DFT results

Task: estimate the r2SCAN+rVV10 result for the reaction RuCp2 → C10H9Ru* + H* (by C-H scission, with the H going to the surface's N; RuCp2 = bis(cyclopentadienyl)ruthenium) on clean TiN(100) (cell footprint 1.16 nm²).
Answer: transition-state Bader charge of the reacting Ti atom 1.88 e, transition-state Bader charge of the reacting N atom -1.74 e, transition-state Bader charge of the reacting C atom -0.45 e and transition-state Bader charge of the reacting H atom 0.35 e